Computed values

Within GGA-PBE, a neutral Hf vacancy in NiHfO3 in R-3 (40-atom cell, from the pure elements) (remark: doubtful) is found to have a formation energy E$_f$ of 9.45 eV.
The neutral point defect Nb$_{Al}$ in Cr3Si-type triniobium aluminide (32-atom supercell, Al-rich conditions) was studied in SCAN (remark: doubtful: it includes the strain energy of another functional's geometry), where its formation energy E$_f$ equals 0.65 eV.